the gas-phase dissociative electron attachment e⁻ + TeH(iPr) → Te(iPr) + H⁻ was studied in CCSD(T)//ωB97X-D3(BJ) (remark: not checked against measurements; a structure keeps a stray imaginary mode), where its thermochemical onset at 0 K equals 1.99 eV. The etch step SOCl2(g) → Cl (on 1 Hf) + SOCl (on 1 Hf and 1 O) (SOCl2 breaking its S-Cl bond) on adsorbate-free amorphous HfO2 (surface unit cell of 1.19 nm²) was studied in ωB97M-V//r2SCAN+rVV10 (remark: not checked against measurements; one patch of a glass that a learned potential made), where its ΔE‡ relative to the adsorbed state equals 0.45 eV, its energy of the transition state relative to the isolated reactants equals -0.99 eV and its reverse activation barrier, Ea,rev equals 2.16 eV. the aqueous cleavage of the Si-O bond of Si(CH3)3-OSi(OH)3 (a cluster model of a silylated oxide or low-k film) by HF with acetic acid (1 M pre-complexed etchant, +3 explicit H2O, associative route) was studied in B3LYP-D4/C-PCM (remark: this method missed its lab check), where its increase in Gibbs energy at 25 °C across the pair of points setting the barrier in ωB97M-V equals 98.9 kJ/mol. Within r2SCAN+rVV10, a shorted capacitor of tetragonal (P4mm) KNbO3 (001) between Pt(001) electrodes (17 cation planes thick, ending in NbO2, fcc Pt strained to fit the film, abrupt single-domain model) (remark: not checked against measurements; carriers spilled into the film in r2SCAN+rVV10, so barriers and fields reflect a pinned band edge, not the interface) is found to have a ratio of the out-of-plane polarization in the middle of the film to that of the bulk of 80 %. gaseous BMe3(OH2) (name: aquatrimethylboron) was studied in B2GP-PLYP-D3(BJ)//ωB97X-D3(BJ) (remark: not checked against measurements; the ion is at best metastable; a dipole-bound anion wouldn't show in this basis), where its adiabatic electron affinity EA_ad (anion fragments into a weakly bound complex) equals -0.59 eV. Within harmonic transition-state theory on r2SCAN+rVV10//rev-vdW-DF2, the reaction PF3* → PF2* + F* on Si-terminated PtSi(011) (axes b < a < c) (remark: the same calculation in rev-vdW-DF2 missed its lab check on barriers) is found to have a log10(kf/s⁻¹) at 200 °C of 4.4, a log10(kf/s⁻¹) at 300 °C of 6.0, a log10(kf/s⁻¹) at 400 °C of 7.2, a lg(k_rev/s⁻¹) at 300 °C, site-normalised, unit coverages of -7.2 and a log10 of the reactive sticking coefficient at 300 °C of -5.0. Within HISS, H_i near the a-Al2O3/a-InGaZn4O7 interface (site in a-InGaZn4O7 at 1.2 Å from interface no. 1, bound to 1 O in the +1 state and to 1 In in the -1 state) (remark: one site in one model; one charge is only metastable; its depth differs with its charge; the same calculation in HSE06 missed its lab check) is found to have a (+1/0) charge transition level above the VBM of amorphous InGaZn4O7 of 5.72 eV. The reaction PH3(g) → PH2* + H* (dissociative adsorption) at the two atoms of one dimer (bare As and bare As) on clean GaAs(001)-β2(2×4) (for a top dimer in a 2.55 nm² periodic cell) was studied in RPBE//r2SCAN+rVV10 (remark: r2SCAN+rVV10 missed its lab check on barriers), where its transition-state energy relative to the adsorbed state equals 1.42 eV, its apparent activation energy (TS relative to the separated reactants) equals 1.27 eV and its backward barrier from an intermediate equals 1.02 eV. Within r2SCAN+SOC + Boltzmann transport with a constant mean free path, B2 LuIr in Pm-3m (r2SCAN structure) (remark: the same calculation in r2SCAN missed its lab check; the mean Hall coefficient's sign depends on the scattering that is assumed) is found to have an initial slope dρ_H/dB of the ordinary Hall resistivity at 295 K (negative if electron-like) of 3.29 ×10⁻¹⁰ m³/C. Within one-shot HSE06 on r2SCAN+rVV10 orbitals and geometries, a slab model of the tetragonal Hf0.5Zr0.5O2 (101) surface (P42/nmc, free-standing, 6 cation layers) (indexed on a 3.6 × 3.6 × 5.2 Å cell, Hf and Zr in alternate planes, bare, doped with 2 Gd for Hf and 1 O vacancy per 45 Å² cell, dopants in the outermost cation layer) (remark: not checked against measurements; the doped film is only metastable; the k-mesh can miss a band edge; 4f levels left out) is found to have an ionisation energy at the face closer to the dopants of 7.66 eV, an ionisation energy of the far face of 7.83 eV, an electron affinity of the surface near the dopants of 2.10 eV, an electron affinity of the far surface of 2.26 eV and a theoretical energy gap (counting any surface states) of 5.57 eV. an isolated pair of neutral O and F atoms (lowest electronic state found, relative to the separate atoms) was studied in scalar-relativistic ωB97M-V (remark: not checked against measurements), where its two-body interaction energy at 0.8 Å separation equals 22.95 eV, its two-body interaction energy at 0.9 Å separation equals 9.818 eV, its two-body interaction energy at 1 Å separation equals 3.038 eV, its two-body interaction energy at 1.1 Å separation equals -0.328 eV and its two-body interaction energy at 1.2 Å separation equals -1.846 eV. (Sc, W) co-doped anatase TiO2 (2 Sc_Ti + 1 W_Ti in 8 f.u.) (lowest in energy of the configurations sampled, Cm structure relaxed to zero stress, undistorted anatase axes a ≤ b) was studied in PBEsol on r2SCAN+rVV10 geometries (remark: this method missed its lab check), where its electronic contribution to the permittivity along a equals 6.09, its ε∞ along b equals 5.94 and its high-frequency dielectric constant along c equals 5.55.